Computed values

With r2SCAN with half a core hole, we obtain for an O atom (neighbours Ga at 1.96 Å (which has 4 O), Zn at 2.04 Å (4 O), Zn at 2.05 Å (4 O), In at 2.12 Å (5 O); 2.32 Å from the defect) at an O vacancy (charge +2; the missing O was bonded to 2 In and 1 Zn; nearest metals Zn at 2.0 Å, In at 2.5 Å, In at 2.6 Å, Zn at 2.8 Å and Zn at 3.0 Å) in amorphous InGaZnO<sub>4</sub> quenched at 270 K/ps (1 eV smearing, energy calibration from the experimental ZnO peak position) (remark: such values missed their lab check; a learned potential made the glass; includes a lasting rearrangement of the glass) a rising-edge energy at 0.25 Mb in the O K-edge absorption spectrum of 532.22 eV, an absorption-weighted mean photon energy ⟨E⟩ at the O K edge from 528 to 548 eV of 538.43 eV and a X-ray energy at which the O K-edge absorption has its only peak of 537.7 eV.